Task: estimate the PET-OMAD-S (machine-learned potential) result for AuGe2Ir in #31.
Answer: bulk modulus B 149 GPa

Task: estimate the rigid-ion Morse (force field) result for GeO8Zr3 in #12.
Answer: bulk modulus B 262 GPa

Q: What does DFT-r2SCAN give for InN4Sc3 in #166?
A: The bulk modulus B is 207 GPa.

Q: What does PET-OMat-S (machine-learned potential) give for Ga3InN6Sc2 in #6?
A: The bulk modulus B is 188 GPa.

Task: estimate the r2SCAN+rVV10 result for fcc Cu.
Answer: bulk modulus B 174 GPa
Experiment gives Cu (Fm-3m) a bulk modulus of 140 GPa (fcc).

Task: estimate the DFT-PBE result for Au in Fm-3m.
Answer: bulk modulus B 138 GPa
As measured, it has a bulk modulus of 166 GPa (approximate).

Q: What does MACE-MPA-0 (machine-learned potential) give for Hf2O6RbY in #123?
A: The bulk modulus B is 166 GPa.

Q: What does DFT-PBEsol give for C2SiTi in #156?
A: The bulk modulus B is 191 GPa.